{"compound": "rhombohedral NaYbSe2", "space_group": "R-3m", "system": "ε_[1-100] = -3%, uniaxial", "method": "DFT (PBE)", "remark": "doubtful", "strain energy [meV/atom]": 5.841}
{"compound": "K4ZnP2", "space_group": "R-3m", "system": "+1% biaxial strain in the (0001) plane", "method": "DFT (PBE)", "strain energy [meV/atom]": 1.051, "⟨σ_∥⟩ (tension positive) [GPa]": 0.461}
{"compound": "tetragonal LaNiSi", "space_group": "I4_1md", "system": "under biaxial strain of -1.5% in the (001) plane", "method": "PET-OMat-S (machine-learned potential)", "strain energy [meV/atom]": 2.606, "⟨σ_∥⟩ (tension positive) [GPa]": -1.359}
{"compound": "trigonal WMoN2", "space_group": "P3m1", "system": "biaxially strained by +2% in the (0001) plane, cell otherwise fixed", "method": "DFT (PBE)", "remark": "doubtful", "strain energy [meV/atom]": 18.01}